Computed values

When Ti2ScKO6 (space group Amm2, no. 38) is calculated with r2SCAN meta-GGA, the volume is 12 Å³ per atom.

When C15 LaMg2 (space group Fd-3m, no. 227) is calculated with DFT (PBEsol), the density of states within about 0.2 eV of the Fermi level is 0.931 states/eV per atom.

We ran r2SCAN meta-GGA on AgLa3SiS7 (space group P63, no. 173) and found that its theoretical smallest direct gap is 2.396 eV.

We ran PBE+D3(BJ) on Bi7AsSe4 (space group P3m1) and found that its lattice constant a is 4.112 Å, its lattice constant c is 23.87 Å, its density is 8.808 g/cm³, its mean distance to the nearest neighbour is 2.974 Å, its shortest distance from Se to its first shell of neighbours is 2.918 Å and its longest distance from Se to its first shell of neighbours is 3.229 Å.